| formula | space group | system | method | remark | result |
|---|---|---|---|---|---|
| InBiO2 | - | (10-10) film, about 9 Å thick (on the ordered crystal's own axes) | HSE06 | doubtful | work function 4.24 eV |
| rhombohedral Al$_2$NP | R3m, no. 160 | - | LAK | - | hole mass (harmonic mean over directions) 0.393 m_e |
| monoclinic Bi$_3$GaO$_6$ (bismuth gallium oxide) | P2$_1$/c, no. 14 | (0 0 1) face, 16.2 Å thick film | HISS+SOC | doubtful: it includes the strain energy of another functional's geometry | surface energy 0.50 J/m² |
| orthorhombic Y$_4$IrSi$_7$ (yttrium iridium silicide) | Cmcm, no. 63 | distant pair | r²SCAN | doubtful: the cell, or its vacuum, may be too small for this result | interaction energy of the pair (negative for attraction) 0.805 eV |
| rhombohedral Tl$_2$Cr$_2$PbO$_8$ (thallium chromium lead oxide) | R$\bar{3}$m, no. 166 | neutral vacancy on the O sublattice (site 1 of 2), calculated in a cell of 26 atoms | LDA | - | net spin moment of the cell 0.000 μB; largest spin moment on one atom 0.000 μB |
| Ba$_2$SrS$_3$ (barium strontium sulfide) | - | slab model of the (100) surface, ~11 Å slab cut parallel to {110} of the cubic parent structure, with Ra occupying the outermost Ba sites | PBEsol | - | electron affinity 1.90 eV |
| La2BiO2 | I4/mmm | Na substituting for La, 1 in 10 | LDA | - | density of states within about 0.4 eV of the Fermi level 0.154 states/eV per atom |
| orthorhombic TiPdSi (titanium palladium silicide) | Pnma, no. 62 | (0 1 0) face, 5.6 Å thick film | HSE06 | - | work function 4.53 eV |
| MoAs | P-6m2 | (11-20) surface, 10.0 Å film | PBEsol | - | calculated band gap 0.00 eV |
| tetragonal ReOCl$_4$ | I4, no. 79 | N incorporated on the O sublattice, site fraction 1/5 | HISS | - | calculated gap between filled and empty levels 1.661 eV; net spin moment of the cell 4 μB; largest spin moment on one atom 0.458 μB |
| TiCu2Ag2Al | Amm2 | - | r²SCAN | - | mean distance from Ag to its 14 nearest neighbours 2.861 Å |
| cubic diamond (C) | - | substitutional Ni, site fraction 1/54 | mBJ | - | reflectance at 589 nm 16.08 %; refractive index at 589 nm 2.339; extinction coefficient at 589 nm 0.005; refractive index at 193 nm 2.557; extinction coefficient at 193 nm 0.116 |